First-principles data

- baddeleyite (ZrO$_2$), Cl$_{\mathrm{O}}$, on the O site with 3 Zr neighbours at a mean 2.09 Å, net spin 0 μB at charge +3 and 1 μB at charge +2, in a metastable form at charge +2: HSE (remark: it has rearranged away from the named sites; the same atoms are lower as another defect; one charge is never the lowest (negative U); one vibration describes it poorly; from an extrapolated curve; such barriers missed their lab check, and real ones can be far lower) classical thermal barrier for electron capture from the 1D configuration-coordinate model, starting charge state +3 0.11 eV, nonradiative electron capture barrier in the Marcus approximation, charge state +3 before capture 0.16 eV